AM05 run on cubic elemental iron (space group Fm-3m) (remark: doubtful) finished: DOS within ~0.4 eV of E_F = 1.607 states/eV per atom